DFT results

[r2SCAN meta-GGA] Hf2TiIrO8 (space group Cmm2): net magnetic moment = 0.08 μB per atom
[PBE0] SrBeAsH (space group P3m1), neutral native H interstitial (H_i), 36-atom cell: calculated widest gap near the Fermi level = 1.409 eV, calculated gap between filled and empty levels = 0.808 eV, net spin moment of the cell = 1 μB, largest spin moment on one atom = 0.185 μB
[PET-OMat-S (machine-learned potential)] Y2Co2In (space group P4/mbm): elastic constant C44 = 48.00 GPa, Poisson's ratio (Hill average) = 0.295, longitudinal speed of sound in a polycrystal = 4.285 km/s, transverse speed of sound in a polycrystal = 2.312 km/s, elastic Debye temperature = 283.1 K
[GGA-PBEsol] AgPb2ClBr4 (space group C2/m), (100)-oriented surface, 11.9 Å film: surface energy = 0.32 J/m²
[HSE06 hybrid DFT] VCo4Al5 (space group P4/mmm), neutral vacant Co site (Va_Co) (site 2 of 2), 40-atom cell, from the pure elements (remark: doubtful: it includes the strain energy of another functional's geometry): formation energy = 1.19 eV
[HSE06 hybrid DFT] La4YAu5 (space group P4/mmm), (110) surface, 10.4 Å film: work function = 2.98 eV
[PBEsol+DMFT] Mg2Co4AsP3 (space group Amm2): largest lasting moment of a d shell in the paramagnet = 0.190 μB, largest instantaneous moment of a d shell = 1.342 μB, mass enhancement of the quasiparticles = 1.360
[r²SCAN+SOC] Ni3Sb (space group Pm-3n), Bi-for-Sb substitution (BiSb), 1 in 8 (remark: doubtful: it includes the strain energy of another functional's geometry): substitution energy = 1.40 eV
[HISS] Co3Ni2Ag (space group P-6m2): net magnetic moment = 1.25 μB per atom
[HSE06 hybrid DFT] CdHgS2 (space group P3m1): calculated smallest direct gap = 1.144 eV
[r2SCAN meta-GGA] FrLiTe (space group P4/nmm): calculated band gap = 2.40 eV
[HSE06 hybrid DFT] ZrTi2Ir (space group Ama2) (remark: doubtful: it includes the strain energy of another functional's geometry): formation energy = -0.51 eV per atom
[GGA-PBEsol] γ2-Mn5Al8 (space group R3m), Pd substituting for Al (next to 9 Al and 3 Mn), 1 in 16: density of states within about 0.4 eV of the Fermi level = 0.641 states/eV per atom, spin polarisation near the Fermi level = -9.50 %, net spin moment of the cell = 2.936 μB, largest spin moment on one atom = 1.018 μB
[DFT-LDA] Cs2NiCl5 (space group I4mm), (100) surface, 18.0 Å film: electron affinity = 5.76 eV
[r2SCAN meta-GGA] Hf3BSe3 (space group P21/m), neutral B-on-Se antisite (5-fold site), 28-atom cell (remark: doubtful: the average over energy may be far from the value at the Fermi level itself, and can even change the other way): density of states within about 0.4 eV of the Fermi level = 0.234 states/eV per atom
[HSE06+D3(BJ)] TaW3S8 (space group Imm2), Cl-for-S substitution (ClS) (site 4 of 4), 1 in 16 (remark: doubtful: it includes the strain energy of another functional's geometry): substitution energy = -0.18 eV
[r2SCAN meta-GGA] Ca2AuO2Br (space group R-3m): calculated smallest direct gap = 3.253 eV
[r²SCAN+rVV10] Bi2FeAlO6 (space group R-3), neutral Bi vacancy, 40-atom cell, from the pure elements (remark: not the ground state): formation energy = 4.79 eV
[HSE06 hybrid DFT] Ta2Nb9 (space group C2/m): density of states within about 0.4 eV of the Fermi level = 1.187 states/eV per atom
[BEEF-vdW] layered LiMoO2 (space group R-3m), (10-10)-oriented surface, 6.4 Å film: work function = 4.11 eV
[HSE06 hybrid DFT] ordered Sn0.5Ge0.25Si0.25 (space group I2_12_12_1), P-for-Sn substitution (PSn) (next to 2 Ge and 2 Sn), 1 in 16: calculated gap between filled and empty levels = 0.000 eV
[r2SCAN meta-GGA] titanium disulfide (space group I4_1/amd), Mn-for-Ti substitution (MnTi), 1 in 8 (remark: doubtful: the moment doesn't fit the electron count, so bands are partly filled on this k-mesh): net spin moment of the cell = 2.897 μB, largest spin moment on one atom = 3.064 μB
[BEEF-vdW] Sn2AsTe (space group P-3m1), neutral Sn-on-As antisite (site 1 of 2), 36-atom cell: density of states within about 0.4 eV of the Fermi level = 0.424 states/eV per atom
[BLYP] zinc blende copper(I) iodide, (110)-oriented surface, 12.6 Å film: surface energy = 0.07 J/m²
[GGA-PBEsol] Mg6InGa5 (space group C2/m), (010) surface, 6.4 Å film: density of states within about 0.2 eV of the Fermi level = 0.527 states/eV per atom
[r²SCAN+SOC] CsAlH2 (space group Cmcm), (100)-oriented surface, 14.8 Å film: ionization potential = 2.23 eV
[GGA-PBEsol] φ-AgIn2 (space group I4/mcm), Sr substituting for In, 1 in 16: density of states within about 0.4 eV of the Fermi level = 0.374 states/eV per atom
[HSE06 hybrid DFT] NbW2Pt2Si6 (space group Cm): calculated band gap = 0.00 eV
[GGA-PBEsol] TiV4Cr (space group C2/m), (010)-oriented surface, 6.2 Å film: density of states within about 0.2 eV of the Fermi level = 1.411 states/eV per atom
[AM05] ZrTi2Co2Si3 (space group Cmcm): calculated band gap = 0.00 eV
[r²SCAN+SOC] IrCuAl2 (space group Fm-3m), Ga-for-Al substitution (GaAl), 1 in 16: density of states within about 0.4 eV of the Fermi level = 0.358 states/eV per atom
[r2SCAN meta-GGA] C15 ScAl2, Y-for-Sc substitution (YSc), 1 in 8: lattice constant a = 7.595 Å, mean distance from the doped site to its 16 nearest neighbours = 3.207 Å, change in volume per atom = 1.576 %